Mg8Pt2Si [Immm]; r2SCAN; interband ε2 (0.5 eV): 59; interband ε2 (0.75 eV): 40; interband ε2 (1 eV): 34; interband ε2 (1.25 eV): 29; interband ε2 (1.5 eV): 22; interband ε2 (2 eV): 16
C12H7N2O7Pr [Cc]; r²SCAN+rVV10; electron mass (along b): 1.7 m_e; electron mass (along c): 2.2 m_e